{"compound": "Y4Zn3Al intermetallic", "space_group": "R-3m", "system": "(10-10) facet, 5.8 Å thick layer", "method": "GGA-PBEsol", "work function [eV]": 3.26}
{"compound": "calcium nickel silicide (CaNiSi2)", "system": "(11-20) film, thickness ≈ 8 Å, indices referred to the ordered cell, Sr substituted for the outermost Ca", "method": "GGA-PBEsol", "work function [eV]": 3.42}
{"compound": "plutonium antimonide (PuSb)", "space_group": "Fm-3m", "system": "(001) facet, 6.1 Å thick layer", "method": "optB86b-vdW", "work function [eV]": 4.60}
{"compound": "HfTiAuCu intermetallic", "space_group": "P4mm", "system": "(110) facet, 6.9 Å thick layer", "method": "HSE", "work function [eV]": 4.40}
{"compound": "Zr3CoBi intermetallic", "space_group": "P21/m", "system": "(100) facet, 13.5 Å thick layer", "method": "AM05", "work function [eV]": 3.17}
{"compound": "V2IrC", "space_group": "R3m", "system": "(11-20) surface, 5.6 Å film", "method": "GGA-PBEsol", "work function [eV]": 4.29}
{"compound": "Ta2WMo2S10", "system": "sheet", "method": "HISS", "work function [eV]": 6.24}
{"compound": "NiAgCu2In2", "space_group": "P3m1", "system": "(11-20) surface, 4.4 Å film", "method": "optPBE-vdW", "work function [eV]": 4.36}
{"compound": "MgLa2Al intermetallic", "space_group": "P4/mmm", "system": "(110) facet, 5.3 Å thick layer", "method": "r²SCAN", "work function [eV]": 3.24}
{"compound": "potassium palladium cobalt sulfide (K2Pd2CoS4)", "space_group": "Fmmm", "system": "(110) facet, 5.3 Å thick layer", "method": "PBEsol+SOC", "work function [eV]": 3.35}
{"compound": "palladium gold tin antimonide (Pd3AuSn2Sb6)", "space_group": "R-3", "system": "(0001) facet, 7.5 Å thick layer", "method": "GGA-PBEsol", "remark": "doubtful: the k-mesh, or the interpolation on it, may be too coarse", "work function [eV]": 4.59}
{"compound": "titanium niobium germanide (TiNb2Ge6)", "space_group": "C222", "system": "(001) facet, 6.8 Å thick layer", "method": "GGA-PBEsol", "work function [eV]": 4.17}